{"formula": "BaSn3", "sg": "P63/mmc", "xc": "r2SCAN", "phonon-limited resistivity at 300 K along the best direction [μΩ cm]": 18.27, "ratio of the highest to the lowest resistivity by direction": 6.17, "phonon-limited resistivity at 77 K by Ziman's formula in r2SCAN [μΩ cm]": 9.43, "rise of the phonon-limited resistivity with temperature at 300 K in r2SCAN [% per K]": 0.339, "Drude lifetime of the electrons at 300 K in r2SCAN [fs]": 4.3, "plasma energy in r2SCAN [eV]": 5.24}
{"formula": "LiNa6P5O16", "sg": "#9", "xc": "r2SCAN+rVV10", "volume [Å³/atom]": 13.5}
{"formula": "PaTcBN", "sg": "P4/nmm", "xc": "r2SCAN", "volume [Å³/atom]": 13.0}
{"formula": "Y3Ni3C2 (yttrium nickel carbide)", "sg": "#115", "xc": "r2SCAN", "net moment [μB/atom]": 0.00}